Simulation summary

r2SCAN gives Cu4LaCa2Si4 in Immm a maximum ρλ over the transport axes of 18.5 ×10⁻¹⁶ Ω m².

r2SCAN predicts that SCBO in I4/mcm has an elastic modulus c11 of 297 GPa, an elastic modulus c12 of 137 GPa, an elastic modulus c13 of 22.2 GPa, an elastic modulus c33 of 67.0 GPa, an elastic modulus c44 of 5.6 GPa and an elastic modulus c66 of 98.0 GPa.

r²SCAN+rVV10 gives Tl9SmTe6 in I4/m an elastic modulus c16 of 1.2 GPa.

r2SCAN predicts that Pd3La7 in P6_3mc has a volume of 30.8 A^3/atom.

r2SCAN predicts that Mg3Pt2In in Fd-3m has an electronic density of states N(E_F) with SO coupling of 0.37 per eV per atom.

r²SCAN+U gives AlFe3Na4O8 in P1 a total magnetic moment per atom of 0.00 Bohr magnetons per atom.

r2SCAN gives Ga3IrScY2Ge2 in Amm2 an interband contribution to ε_2 at 3 eV of 21 and an interband contribution to ε_2 at 5 eV of 9.4.

r2SCAN gives BeGdKS3 in Cmcm a volume of 24.0 A^3/atom.

r²SCAN+rVV10 gives C4H9NO4S in Pc a S quadrupolar coupling constant C_Q (absolute value) of 44.2 MHz and a highest pure quadrupole resonance frequency of sulfur of 23.6 MHz.

In the lab, CaSiO3 (P-1) shows a longitudinal speed of sound of 7.48 km/s (wollastonite), a transverse speed of sound of 4.26 km/s (wollastonite) and a Debye temperature of 594 K (wollastonite, from elastic constants). r2SCAN predicts that breyite (calcium metasilicate) in P-1 has a K/μ of 1.92, a longitudinal elastic wave velocity (v_l) of 6.75 km/s, a transverse speed of sound of 3.74 km/s, a mean sound speed of 4.16 km/s, a Debye temperature θ_D of 534 K and a minimum lattice thermal conductivity of 1.5 W m⁻¹ K⁻¹.

r2SCAN predicts that Ga2Pt4Ba in P4_2/mnm has an average Bader volume per Ba atom of 22.5 Å^3, an average Bader volume per Pt atom of 20.2 Å^3 and an average Bader volume per Ga atom of 12.7 Å^3.

r2SCAN gives Co5V3Ti4 in Amm2 a largest sphere-integrated spin magnetisation of 0.36 μB.